Calculated properties

* uncovered TiN(100) substrate, one impact of a neutral 25 eV H atom, incidence along the surface normal, lateral distance 1.08 Å to an N at the top and 1.12 Å to a Ti 0.2 Å below the top, slab temperature 0 K, at peak projectile force: r²SCAN molecular dynamics (remark: the total energy wasn't well conserved; one trajectory, not a mean; leaves out the loss to the electrons, which may be larger) projectile kinetic energy 2.13 eV
* rearranged a-Si3N4 slab with NH2 and NH species, one impact of a neutral 35 eV Ar atom, incident normal to the surface, aimed at a point 0.1 Å from the highest Si atom, on a line 0.60 Å from H 0.7 Å above the top and 0.66 Å from N at the top, slab at 0 K, depths below the host's highest atom, with negative values above it: r²SCAN molecular dynamics (remark: the total energy wasn't well conserved; one trajectory, not a mean; a learned potential made the glass) projectile kinetic energy at 30.4 fs 10.56 eV, projectile kinetic energy at 40.7 fs 5.35 eV, projectile kinetic energy at 63.2 fs 0.60 eV, projectile kinetic energy at 101.8 fs 0.50 eV, projectile kinetic energy at 171.1 fs 0.86 eV, projectile kinetic energy at 200.7 fs 0.87 eV
* clean Si0.5Ge0.5(100)-p(2×2) surface with buckled dimers, one impact of a neutral 35 eV Ar atom, perpendicular incidence, aimed at a spot 0.1 Å from the uppermost Si, trajectory missing an Si at 0.9 Å depth by 0.10 Å and an Ge at 3.1 Å depth by 1.97 Å, substrate temperature 0 K, depths below the highest host atom, negative above it: r²SCAN molecular dynamics (remark: one trajectory, not a mean) projectile kinetic energy at 1 fs 35.02 eV, projectile kinetic energy at 6 fs 34.93 eV, projectile kinetic energy at 11 fs 34.39 eV, projectile kinetic energy at 16.1 fs 32.15 eV, projectile kinetic energy at 21.7 fs 18.27 eV, projectile kinetic energy at 23 fs 11.98 eV
* Mo(110) without adsorbates, one impact of a neutral 25 eV Xe atom, incidence: normal, aim offset: 0.1 Å from the highest Mo, impact parameters: 0.10 Å (Mo, top) and 1.47 Å (Mo, 2.1 Å below top), slab: 0 K, depth origin: highest host atom (negative = above): r²SCAN molecular dynamics (remark: the total energy wasn't well conserved; one trajectory, not a mean) projectile kinetic energy at 84.9 fs 0.11 eV, projectile kinetic energy at 128.6 fs 0.08 eV, projectile kinetic energy at 211.8 fs 0.29 eV, projectile kinetic energy at 294.2 fs 0.98 eV, projectile kinetic energy at 358.3 fs 4.78 eV, projectile kinetic energy at 407.1 fs 4.79 eV
* bare Cu(111), one impact of a neutral 50 eV Ar atom, incident at 30° from the normal, on a line that passes 0.53 Å from Cu at the top and 1.92 Å from Cu at the top, slab at 0 K, depths below the host's highest atom, negative above it: r²SCAN molecular dynamics (remark: one trajectory, not a mean) projectile kinetic energy at 25.3 fs 11.87 eV, projectile kinetic energy at 30.3 fs 8.31 eV, projectile kinetic energy at 52.9 fs 6.97 eV, projectile kinetic energy at 74.1 fs 8.05 eV, projectile kinetic energy at 84.5 fs 8.15 eV, projectile kinetic energy at 105.2 fs 8.17 eV
* Cl/Si(111) with one Cl atop every surface Si atom, one impact of a neutral 50 eV Ar atom, at normal incidence onto a 0 K slab, aimed 0.1 Å from the highest Si, flight line 0.10 Å from Cl (2.1 Å above the top) and 0.10 Å from Si (at the top), depth below the top host atom, heights above it negative: r²SCAN molecular dynamics (remark: one trajectory, not a mean) projectile kinetic energy at 0.8 fs 50.01 eV, projectile kinetic energy at 5 fs 49.94 eV, projectile kinetic energy at 9.2 fs 48.94 eV, projectile kinetic energy at 13.5 fs 41.99 eV, projectile kinetic energy at 18.8 fs 12.19 eV, projectile kinetic energy at 20.1 fs 6.13 eV
* fluorinated (-111) facet of m-HfO2 carrying 18.3 F per nm², one impact of a neutral 50 eV Xe atom, target at 0 K, bombarded at normal incidence, line of incidence 1.14 Å from F (1.0 Å above the surface) and 1.30 Å from Hf (0.5 Å deep), depth zero at the highest host atom, negative on the vacuum side: r²SCAN molecular dynamics (remark: one trajectory, not a mean) projectile kinetic energy at 49.6 fs 16.30 eV, projectile kinetic energy at 53.7 fs 12.81 eV, projectile kinetic energy at 113.8 fs 0.64 eV, projectile kinetic energy at 221.5 fs 2.82 eV, projectile kinetic energy at 310.7 fs 3.21 eV, projectile kinetic energy at 370.5 fs 3.18 eV
* amorphous SiO2 with 4.1 Si-CH3 per nm², one impact of a neutral 25 eV Ar atom, incident along the normal, aimed at a point 0.1 Å from the middle of the widest gap between the top atoms, on a line that passes 1.83 Å from O 1.7 Å below the top and 1.53 Å from O 2.5 Å below the top, slab at 0 K, depths below the host's highest atom, negative above it: r²SCAN molecular dynamics (remark: the total energy wasn't well conserved; one trajectory, not a mean; a learned potential made the glass) projectile kinetic energy at 38.8 fs 14.05 eV, projectile kinetic energy at 44.8 fs 7.23 eV, projectile kinetic energy at 127.3 fs 4.14 eV, projectile kinetic energy at 286.3 fs 1.65 eV, projectile kinetic energy at 467.8 fs 1.70 eV, projectile kinetic energy at 637.3 fs 1.23 eV
* monolayer of MoS2, one impact of a neutral 25 eV Ne atom, incident along the normal, on a line that passes 1.44 Å from S at the top and 1.89 Å from S at the top, slab at 0 K, depths below the host's highest atom, negative above it: r²SCAN molecular dynamics (remark: one trajectory, not a mean) projectile kinetic energy at 24.5 fs 11.13 eV, projectile kinetic energy at 31.2 fs 8.28 eV, projectile kinetic energy at 49.7 fs 2.86 eV, projectile kinetic energy at 95 fs 0.87 eV, projectile kinetic energy at 144.7 fs 2.71 eV, projectile kinetic energy at 169.7 fs 2.88 eV
* clean amorphous Al2O3 surface, one impact of a neutral 25 eV Ar atom, normal incidence, aimed 0.1 Å from the highest Al atom, along a line passing 0.10 Å from Al 0.5 Å below the top and 1.69 Å from O at the top, slab at 0 K, depths measured down from the host's highest atom, negative above it: r²SCAN molecular dynamics (remark: one trajectory, not a mean; a learned potential made the glass) projectile kinetic energy at 56 fs 1.28 eV, projectile kinetic energy at 81.4 fs 1.37 eV, projectile kinetic energy at 106.4 fs 1.37 eV, projectile kinetic energy at 131.2 fs 1.36 eV
* freestanding 1L h-BN, one impact of a neutral 35 eV Ar atom, incident along the normal, aimed at a point 0.1 Å from the middle of the widest gap between the top atoms, on a line that passes 1.35 Å from N at the top and 1.38 Å from B at the top, slab at 0 K, depths below the host's highest atom, negative above it: r²SCAN molecular dynamics (remark: one trajectory, not a mean) projectile kinetic energy at 1 fs 35.02 eV, projectile kinetic energy at 6 fs 34.67 eV, projectile kinetic energy at 11.1 fs 32.11 eV, projectile kinetic energy at 16.6 fs 22.02 eV, projectile kinetic energy at 19.2 fs 15.55 eV, projectile kinetic energy at 26.3 fs 4.26 eV
* free sheet of graphene, one impact of a neutral 50 eV Ar atom, incident along the normal, aimed at a point 0.1 Å from the middle of the widest gap between the top atoms, on a line that passes 1.32 Å from C at the top and 1.36 Å from C at the top, slab at 0 K, depths below the host's highest atom, negative above it: r²SCAN molecular dynamics (remark: one trajectory, not a mean) projectile kinetic energy at 0.8 fs 50.02 eV, projectile kinetic energy at 5 fs 49.55 eV, projectile kinetic energy at 9.3 fs 46.14 eV, projectile kinetic energy at 13.8 fs 33.21 eV, projectile kinetic energy at 16 fs 25.29 eV, projectile kinetic energy at 21.4 fs 10.57 eV
* W(110) without adsorbates, one impact of a neutral 50 eV Ar atom, approach at 75° from perpendicular, extrapolated incoming path passing two first-layer W atoms at 1.83 and 1.43 Å, target temperature 0 K, depth increasing inward from the highest host atom: r²SCAN molecular dynamics (remark: one trajectory, not a mean) projectile kinetic energy at 0.8 fs 50.02 eV, projectile kinetic energy at 5 fs 49.99 eV, projectile kinetic energy at 9.2 fs 49.99 eV, projectile kinetic energy at 13.4 fs 49.95 eV, projectile kinetic energy at 17.6 fs 49.94 eV, projectile kinetic energy at 21.8 fs 49.92 eV